Calculated properties

When an O vacancy in tetragonal Ba2YHO3 (space group P4/nmm) (Wyckoff position 2c at (0.25, 0.25, 0.92)) is calculated with r²SCAN with HSE06 band edges, the zero-phonon line energy E_ZPL for capture of a hole by the defect with charge +1 is 2.90 eV, the lattice reorganization energy λ (h⁺ capture, initial q = +1) is 1.16 eV, the ⟨ħω⟩ (h⁺ capture, initial q = +1) is 43 meV, the Huang–Rhys factor S (lower bound, hole capture, q = +1) is 27.3, the classical nonradiative hole-trapping barrier (defect charge +1 before capture) is 0.65 eV and the E_em (radiative h⁺ capture, initial charge +1) is 1.74 eV. When the (100) surface of monoclinic barium strontium antimonide (Ba2Sr3Sb4) (space group P21/c) (terminated by Sb over Ba, from the bulk band edges) is calculated with r²SCAN+rVV10, the conduction band minimum below the vacuum level is 4.0 eV. When C vacancy in MgB12C2 (space group Imma) is calculated with HSE06, the (-1/-2) double acceptor level above the valence band is 2.23 eV and the (-1/-2) double acceptor level below the conduction band is 0.71 eV. When Sc-site Mg in calcite-type scandium borate is calculated with r²SCAN with HSE06 band edges (remark: further charges may be stable), the (0/-1) acceptor level above the valence band is 1.31 eV and the (0/-1) acceptor level below the conduction band is 4.99 eV. When the (210) surface of orthorhombic Mg2Au intermetallic (space group Pnma) (terminated by MgAu over Mg) is calculated with r²SCAN, the directionally averaged tensile surface stress is 1.3 N/m. When the (111) surface of Mg3Ir3Si8 (space group F-43m) (ending in half a plane of Mg over 3 Ir) is calculated with r²SCAN, the E_vac − E_F is 4.1 eV. When a Sb-on-As antisite defect in tetragonal ordered AlSb0.5As0.5 (space group I-42d) (in the growth limit that most favours this defect) is calculated with r²SCAN+rVV10 with HSE06 band edges, the formation energy (E_F = E_g/2) is 0.17 eV. We ran HSE06 on Al on Hf's site in Hf2N2Se (space group P63/mmc) and found that its (0/-1) acceptor level above the valence band is 0.01 eV and its (0/-1) acceptor level below the conduction band is 1.46 eV. We ran r²SCAN on a random alloy of PbZr0.25Hf0.75O3 (space group Pbam) and found that its formation energy from the elements is -2.7 eV atom⁻¹. We ran r²SCAN with HSE06 band edges on Ca-site Li in anhydrite II (calcium sulfate) (in the growth limit that most favours this defect) (remark: further charges may be stable) and found that its formation energy at the VBM for charge state 0 is 1.49 eV and its formation energy at the VBM for charge state -1 is 3.28 eV. We ran r²SCAN+rVV10 with HSE06 band edges on an As vacancy in monoclinic silicon arsenide (Wyckoff position 4i (0.35, 0, 0.95)) (remark: further charges may be stable) and found that its ZPL energy for electron capture by the 0 charge state is 1.00 eV, its reorganization energy for electron capture by the q = 0 defect is 0.17 eV, its mean energy of the phonons coupled to electron capture by a center of charge 0 is 32 meV, its lower bound on the Huang–Rhys factor S for electron capture in charge state 0 is 5.3, its classical nonradiative multiphonon (NMP) barrier for electron capture in charge state 0 is 1.05 eV and its photoluminescence peak energy for radiative recombination of a conduction-band electron with the defect in charge state 0 is 0.84 eV. When the (20-1) surface of monoclinic KTeOF3 (space group P21) (terminated by a half layer of F over K, Te, a half layer of F and O2F2) is calculated with r²SCAN, the surface energy per unit area is 0.1 J/m2. We ran r²SCAN+rVV10 on the (001) surface of RbCdBr3 (space group Pnma) (ending in Br over Cd) and found that its calculated surface bandgap E_g is 3.21 eV. When the (111) surface of MgCu4Sn-type YMgNi4 (terminated by a half layer of Ni over Y and, on the other side, terminated by a half layer of Ni over Mg) is calculated with r²SCAN, the average surface energy of the two slab faces is 1.92 J/m2 and the mean tensile surface stress averaged over in-plane directions is 2.5 N/m. When the (20-1) surface of monoclinic Sn2GeF8 (space group C2/m) (terminated by F over F and 2 F) is calculated with r²SCAN+rVV10, the surface energy per unit area is 0.2 J/m2. When Ga-site Li next to an interstitial Li atom in β-gallium oxide is calculated with HSE06 (remark: the host may rearrange around Li_Ga–Li_i(+2)), the (+2/+1) double donor level above the valence band is 0.66 eV and the (+2/+1) double donor level below the conduction band is 3.53 eV.